Simulation summary

* Mg3Cd2HgSe6 (space group P3m1), at 4 GPa: SCAN reciprocal of the direction-averaged inverse hole effective mass 0.360 m_e
* tetragonal yttrium iron boride YFeB (space group No. 129), +1% biaxial strain in the (001) plane: LDA net spin moment 0.00 μ_B/atom